First-principles data

[r2SCAN+rVV10 and r2SCAN] Al2 Se2 Te2 Zn1 (space group #1) (remark: signs depend on the cell's orientation): piezoelectric stress constant (e21) = -0.02 C/m2, piezoelectric stress constant (e22) = -0.02 C/m2, piezoelectric stress constant (e23) = -0.02 C/m2, piezoelectric stress constant (e24) = 0.02 C/m2, piezoelectric stress constant (e25) = 0.07 C/m2, piezoelectric stress constant (e26) = 0.00 C/m2